DFT results

Within r²SCAN on HSE06 geometries, a Re-on-Ga substitution (ReGa) in wurtzite gallium nitride (charge +2, spin 1, about C3v symmetry, nucleus: Re with 4 N at 1.91 to 1.94 Å, part of the defect and with the most spin) (remark: transition-metal guests' couplings missed their lab check; the orbital term is left out, and may be large) is found to have an anisotropic ¹⁸⁷Re hyperfine constant b (A∥ = a + 2b) of 20.3 MHz. A Re-on-Ga substitution (ReGa) in β-gallium oxide [No. 12] (charge +1, spin 3/2, on the Ga site with 6 O at a mean 2.00 Å, about Cs symmetry, nucleus: Re with 6 O at 2.00 to 2.06 Å, part of the defect and with the most spin) was studied in DD-PBE0 on HSE06 geometries (remark: transition-metal guests' couplings missed their lab check; the orbital term is left out, and may be large), where its anisotropic ¹⁸⁷Re hyperfine constant b (A∥ = a + 2b) equals 7.37 MHz.